NaCl-type ZrAs | DFT (r2SCAN) | incompressibility: 126 GPa
Fe₂Ni₃ (C2/m) | DFT (r2SCAN) | incompressibility: 200 GPa